{"compound": "atomic Cl adsorbed on amorphous SiO2 with 2.1 OSiMe3 and 2.1 OH per nm²", "system": "coverage of 0.69 nm⁻²", "method": "ωB97M-V//r2SCAN+rVV10", "remark": "not checked against measurements; distant slab atoms move, so it may depend on the cell's size; one small patch, and a learned potential made the glass; the surface is metastable, as it has a lower form; at best metastable, as a reacted form is lower in r2SCAN+rVV10", "E_ad (negative values indicate attraction to the surface) [eV]": -0.17, "energy of adsorption from half an isolated Cl2 molecule [eV]": 1.08}